Computed values

## ZrHfS4 (P2/m)
HSE06+D3(BJ) results
enthalpy of formation: -1.9 eV/atom

## PdRh2Sb (I4/mmm)
PET-MAD-S 1.6 (machine-learned potential) results
enthalpy of formation: -0.3 eV/atom

## Pd4Al3In5 (P-43m)
DFT-HSE06 results
remark: doubtful: it includes the strain energy of another functional's geometry
enthalpy of formation: -0.5 eV/atom

## TlBr2I (C2/m)
DFT-r2SCAN results
remark: doubtful: it includes the strain energy of another functional's geometry
enthalpy of formation: -0.7 eV/atom

## AlCuHf2 (Pmmm)
r²SCAN+SOC results
enthalpy of formation: -0.2 eV/atom

## Li2KP (Pmmn)
PET-OMAD-S+D3(BJ) (machine-learned potential) results
enthalpy of formation: -0.6 eV/atom

## HgCu2Bi (Pmmn)
DFT-HSE06 results
enthalpy of formation: 0.1 eV/atom

## CaNaAsO4 (I-4)
DFT (LDA) results
enthalpy of formation: -2.1 eV/atom